First-principles data

Crystal; Symmetry; Functional; Volume [Å³/atom]
Tc3Ti2Ba; No. 129; r2SCAN meta-GGA; 22.5
Hg2Ca2N; No. 166; r²SCAN+rVV10; 21.9